Computed values

At the PBE level, Cu2SeTe in P-6m2 shows a lowest optical-branch frequency at the BZ center (negative for an imaginary mode) of 78.32 1/cm.